PBE0-D3(BJ)/SMD//B3LYP-D4 run on scission by HF(aq) with HCl(aq) of the Si–N bond in the SiH(OH)2-NHSiH3 cluster model of SiN_x, 3 further explicit waters, etchant at 1 mol/L, its parts already together, associative path (remark: this method missed its lab check; ωB97M-V's Si-N barriers are far below those from measured etch rates) finished: Gibbs free energy of activation ΔG‡ at 25 °C for the greatest climb from the reactants or any previously reached minimum = 26.7 kJ mol⁻¹, log10 of the Eyring rate constant per bond (s⁻¹) at 25 °C and 1 M preassociated etchant = 8.1
r2SCAN-D4/SMD//B3LYP-D4 run on the aqueous cleavage of the Hf-O bond of Hf(OH)3-OZr(OH)3 (a cluster model of doped or mixed HfO2) by OH⁻, 3 further explicit waters, etchant at 1 mol/L, hydrolysis (remark: this method missed its lab check; the metal has fewer neighbors than in many solids, so may react far more easily than its film; the metal may hold too few waters; ωB97M-V's barriers on metals are below measured ones; forms with a further bridge, which can be much lower, were left out) finished: Gibbs free energy of activation ΔG‡ at 25 °C for the greatest climb from the reactants or any previously reached minimum = 53.7 kJ mol⁻¹, log10 of the Eyring rate constant per bond (s⁻¹) at 25 °C and 1 M etchant = 3.4
ωB97M-V/SMD//B3LYP-D4 run on the aqueous cleavage of the Hf-N bond of Hf(NH2)3-NHHf(NH2)3 (a cluster model of a nitrogen-rich nitride of Hf) by H3PO4, 3 further explicit waters, etchant at 1 mol/L, a path on which the metal first binds the new group (remark: this method missed its lab check; the metal has fewer neighbors than in many solids, so may react far more easily than its film; the metal may hold too few waters; ωB97M-V's barriers on metals are below measured ones; forms with a further bridge, which can be much lower, were left out) finished: Gibbs free energy barrier at 25 °C (largest rise from the reactants or any preceding minimum, including off-path minima) = 76.6 kJ mol⁻¹, log10 of the Eyring rate constant per bond (s⁻¹) at 25 °C and 1 M etchant = -0.6
r2SCAN-D4/SMD//B3LYP-D4 run on Si–O bond cleavage by H3PO4 in the low-k organosilicate cluster model Si(CH3)(OH)2-OSiH3 in aqueous solution, 2 further explicit waters, etchant at 1 mol/L, an alternative to the lowest path found, associative path (remark: this method missed its lab check) finished: Gibbs free energy of activation ΔG‡ at 25 °C for the greatest climb from the reactants or any previously reached minimum = 73.4 kJ mol⁻¹
ωB97M-V/C-PCM//B3LYP-D4 run on the aqueous cleavage of the Ge-O bond of GeF3-OGe(OH)3 (a cluster model of GeO2) by HF2⁻, 3 further explicit waters, etchant at 1 mol/L, associative path (remark: this method missed its lab check) finished: Gibbs free energy barrier at 25 °C (largest rise from the reactants or any preceding minimum, including off-path minima) = 49.9 kJ mol⁻¹, log10 of the Eyring rate constant per bond (s⁻¹) at 25 °C and 1 M etchant = 4.1
r2SCAN-D4/SMD//B3LYP-D4 run on the aqueous cleavage of the Si-O bond of SiF3-OSi(OH)3 (a cluster model of SiO2) by OH⁻, 1 further explicit water, etchant at 1 mol/L, a second alternative to the lowest path found, associative path (remark: this method missed its lab check; with so few waters the barrier may be far off) finished: Gibbs free energy of activation ΔG‡ at 25 °C for the greatest climb from the reactants or any previously reached minimum = 88.1 kJ mol⁻¹
DLPNO-CCSD(T)/CBS//B3LYP-D4 plus ωB97M-V/SMD solvation run on aqueous-phase HOCl oxidation of the Si(SiH3)(OH)2-SiH3 cluster model of Si at its Si-Si bond, 3 further explicit waters, etchant at 1 mol/L, an alternative to the lowest path found, multistep oxidation (remark: this method missed its lab check; only the oxidant's O transfer was searched, and its Cl transfer may be much faster) finished: Gibbs free energy of activation ΔG‡ at 25 °C for the greatest climb from the reactants or any previously reached minimum = 88.9 kJ mol⁻¹
r2SCAN-D4/SMD//B3LYP-D4 run on the aqueous cleavage of the Ti-O bond of Ti(OH)F2-OTi(OH)3 (a cluster model of TiO2) by H3PO4, 3 further explicit waters, etchant at 1 mol/L, a path on which the metal first binds the new group (remark: this method missed its lab check; the metal has fewer neighbors than in many solids, so may react far more easily than its film; the metal may hold too few waters; ωB97M-V's barriers on metals are below measured ones; forms with a further bridge, which can be much lower, were left out) finished: Gibbs free energy of activation ΔG‡ at 25 °C for the greatest climb from the reactants or any previously reached minimum = 54.9 kJ mol⁻¹, log10 of the Eyring rate constant per bond (s⁻¹) at 25 °C and 1 M etchant = 3.2
PBE0-D3(BJ)/SMD//B3LYP-D4 run on aq. Br2 oxidation of GeH2(SiH3)-SiH3 (Ge-Si bond, SiGe cluster model), 3 further explicit waters, etchant at 1 mol/L, one-step oxidation (remark: this method missed its lab check; ωB97M-V's barriers for Ge and SiGe are far above those from measured etch rates) finished: Gibbs free energy of activation ΔG‡ at 25 °C for the greatest climb from the reactants or any previously reached minimum = 81.1 kJ mol⁻¹, log10 of the Eyring rate constant per bond (s⁻¹) at 25 °C and 1 M etchant = -1.4
LC-ωPBE-D3(BJ)/SMD//B3LYP-D4 run on hydrolysis of the Si–N bond in the silicon nitride cluster model Si(OH)3-NHSiH3 by water in aqueous solution, 4 further explicit waters, in pure water, associative path (remark: this method missed its lab check; ωB97M-V's Si-N barriers are far below those from measured etch rates) finished: Gibbs free energy of activation ΔG‡ at 25 °C for the greatest climb from the reactants or any previously reached minimum = 84.2 kJ mol⁻¹, log10 of the Eyring rate constant per bond (s⁻¹) in pure water at 25 °C = -2.0
LC-ωPBE-D3(BJ)/SMD//B3LYP-D4 run on aqueous F⁻-assisted H2O2 oxidation of the Si-Si bond of SiHF2-SiH3, a cluster model for silicon, 3 further explicit waters, etchant at 1 mol/L, its parts already together, multistep oxidation (remark: this method missed its lab check) finished: Gibbs free energy barrier at 25 °C (largest rise from the reactants or any preceding minimum, including off-path minima) = 77.3 kJ mol⁻¹, log10 of the Eyring rate constant per bond (s⁻¹) at 25 °C and 1 M preassociated etchant = -0.7
r2SCAN-D4/SMD//B3LYP-D4 run on the aqueous cleavage of the Ge-Si bond of GeH2(OH)-SiH3 (a cluster model of SiGe) by OH⁻ with N(CH3)4⁺, 3 further explicit waters, etchant at 1 mol/L, its parts already together, an alternative to the lowest path found, direct path with no adduct (remark: this method missed its lab check; ωB97M-V's barriers for Ge and SiGe are far above those from measured etch rates) finished: Gibbs free energy of activation ΔG‡ at 25 °C for the greatest climb from the reactants or any previously reached minimum = 91.7 kJ mol⁻¹
PBE0-D3(BJ)/SMD//B3LYP-D4 run on B(OH)2-OSi(OH)3 + H3PO4 reaction in water (B–O cleavage, borosilicate glass cluster model), 6 further explicit waters, etchant at 1 mol/L, an alternative to the lowest path found, associative path (remark: this method missed its lab check) finished: Gibbs free energy of activation ΔG‡ at 25 °C for the greatest climb from the reactants or any previously reached minimum = 59.7 kJ mol⁻¹
ωB97M-V/C-PCM//B3LYP-D4 run on aq. H2O2 oxidation of GeH2(SiH3)-SiH3 (Ge-Si bond, SiGe cluster model), no further explicit waters, etchant at 1 mol/L, one-step oxidation (remark: this method missed its lab check; ωB97M-V's barriers for Ge and SiGe are far above those from measured etch rates) finished: Gibbs free energy of activation ΔG‡ at 25 °C for the greatest climb from the reactants or any previously reached minimum = 169.0 kJ mol⁻¹, log10 of the Eyring rate constant per bond (s⁻¹) at 25 °C and 1 M etchant = -16.8
LC-ωPBE-D3(BJ)/SMD//B3LYP-D4 run on aqueous-phase Ga–O bond scission in the Ga2O3 cluster model Ga(OH)2(H2O)-OGa(OH)2(H2O) by HO2⁻ without O–O cleavage in the anion, 3 further explicit waters, etchant at 1 mol/L, a path on which the metal first binds the new group (remark: this method missed its lab check; the metal has fewer neighbors than in many solids, so may react far more easily than its film; the metal may hold too few waters; ωB97M-V's barriers on metals are below measured ones; forms with a further bridge, which can be much lower, were left out) finished: Gibbs free energy of activation ΔG‡ at 25 °C for the greatest climb from the reactants or any previously reached minimum = 40.5 kJ mol⁻¹, log10 of the Eyring rate constant per bond (s⁻¹) at 25 °C and 1 M etchant = 5.7
LC-ωPBE-D3(BJ)/SMD//B3LYP-D4 run on Hf–N bond cleavage in HfF3-NHHf(OH)3 (a cluster model of an oxidized hafnium nitride surface) by H3PO4 in aqueous solution, 3 further explicit waters, etchant at 1 mol/L, a path on which the metal first binds the new group (remark: this method missed its lab check; the metal has fewer neighbors than in many solids, so may react far more easily than its film; the metal may hold too few waters; ωB97M-V's barriers on metals are below measured ones; forms with a further bridge, which can be much lower, were left out) finished: Gibbs free energy of activation ΔG‡ at 25 °C for the greatest climb from the reactants or any previously reached minimum = 72.2 kJ mol⁻¹, log10 of the Eyring rate constant per bond (s⁻¹) at 25 °C and 1 M etchant = 0.2
LC-ωPBE-D3(BJ)/SMD//B3LYP-D4 run on Si nitride Si-N bond cleavage by OH⁻ (SiF3-NHSiH3 cluster, aqueous phase), 6 further explicit waters, etchant at 1 mol/L, associative path (remark: this method missed its lab check; ωB97M-V's Si-N barriers are far below those from measured etch rates) finished: Gibbs free energy of activation ΔG‡ at 25 °C for the greatest climb from the reactants or any previously reached minimum = 53.3 kJ mol⁻¹, log10 of the Eyring rate constant per bond (s⁻¹) at 25 °C and 1 M etchant = 3.5
PBE0-D3(BJ)/SMD//B3LYP-D4 run on aqueous Si(SiH3)3–Cl + F⁻ reaction (Si–Cl scission, cluster model of Si after halogen etching), 6 further explicit waters, etchant at 1 mol/L, associative path (remark: this method missed its lab check; rough, as its top isn't a saddle) finished: Gibbs free energy of activation ΔG‡ at 25 °C for the greatest climb from the reactants or any previously reached minimum = 28.5 kJ mol⁻¹, log10 of the Eyring rate constant per bond (s⁻¹) at 25 °C and 1 M etchant = 7.8
ωB97M-V/SMD//B3LYP-D4 run on breaking of the Si-Ge bond in a cluster model of SiGe, Si(GeH3)(OH)2-GeH3, on reaction with HF2⁻ in the aqueous phase, 2 further explicit waters, etchant at 1 mol/L, associative path (remark: this method missed its lab check; ωB97M-V's barriers for Ge and SiGe are far above those from measured etch rates) finished: Gibbs free energy of activation ΔG‡ at 25 °C for the greatest climb from the reactants or any previously reached minimum = 46.6 kJ mol⁻¹, log10 of the Eyring rate constant per bond (s⁻¹) at 25 °C and 1 M etchant = 4.6, decimal logarithm of the second-order Eyring rate coefficient per bond in dm³ mol⁻¹ s⁻¹ at 25 °C and infinite dilution = 4.6
LC-ωPBE-D3(BJ)/SMD//B3LYP-D4 run on the aqueous cleavage of the Si-O bond of SiF3-OHf(OH)3 (a cluster model of a silicate of Hf) by OH⁻, 3 further explicit waters, etchant at 1 mol/L, associative path (remark: this method missed its lab check; the metal has fewer neighbors than in many solids, so may react far more easily than its film; the metal may hold too few waters; forms with a further bridge, which can be much lower, were left out) finished: Gibbs free energy of activation ΔG‡ at 25 °C for the greatest climb from the reactants or any previously reached minimum = 45.1 kJ mol⁻¹, log10 of the Eyring rate constant per bond (s⁻¹) at 25 °C and 1 M etchant = 4.9
LC-ωPBE-D3(BJ)/SMD//B3LYP-D4 run on the aqueous cleavage of the Si-C bond of SiH-CH2 at a corner of the cage Si4(CH2)6, whose other corners bear H (a cluster model of SiC) by OH⁻, 3 further explicit waters, etchant at 1 mol/L, an alternative to the lowest path found, direct path with no adduct (remark: this method missed its lab check) finished: Gibbs free energy of activation ΔG‡ at 25 °C for the greatest climb from the reactants or any previously reached minimum = 152.3 kJ mol⁻¹
LC-ωPBE-D3(BJ)/SMD//B3LYP-D4 run on the aqueous cleavage of the Si-Cl bond of Si(SiH3)3-Cl (a cluster model of silicon after a halogen's etch) by water, 2 further explicit waters, in pure water, associative path (remark: this method missed its lab check) finished: Gibbs free energy of activation ΔG‡ at 25 °C for the greatest climb from the reactants or any previously reached minimum = 33.1 kJ mol⁻¹, log10 of the Eyring rate constant per bond (s⁻¹) in pure water at 25 °C = 7.0
ωB97M-V/C-PCM//B3LYP-D4 run on breaking of the Hf-O bond in a cluster model of HfO2, Hf(OH)F2-OHf(OH)3, on reaction with HF2⁻ in the aqueous phase, 3 further explicit waters, etchant at 1 mol/L, a path on which the metal first binds the new group (remark: this method missed its lab check; the metal has fewer neighbors than in many solids, so may react far more easily than its film; the metal may hold too few waters; ωB97M-V's barriers on metals are below measured ones; forms with a further bridge, which can be much lower, were left out) finished: Gibbs free energy of activation ΔG‡ at 25 °C for the greatest climb from the reactants or any previously reached minimum = 59.5 kJ mol⁻¹, log10 of the Eyring rate constant per bond (s⁻¹) at 25 °C and 1 M etchant = 2.4
r2SCAN-D4/SMD//B3LYP-D4 run on breaking of the Zr-O bond in a cluster model of ZrO2, Zr(OH)F2-OZr(OH)3, on reaction with OH⁻ in the aqueous phase, 3 further explicit waters, etchant at 1 mol/L, hydrolysis (remark: this method missed its lab check; the metal has fewer neighbors than in many solids, so may react far more easily than its film; the metal may hold too few waters; ωB97M-V's barriers on metals are below measured ones; forms with a further bridge, which can be much lower, were left out) finished: Gibbs free energy of activation ΔG‡ at 25 °C for the greatest climb from the reactants or any previously reached minimum = 53.9 kJ mol⁻¹, log10 of the Eyring rate constant per bond (s⁻¹) at 25 °C and 1 M etchant = 3.4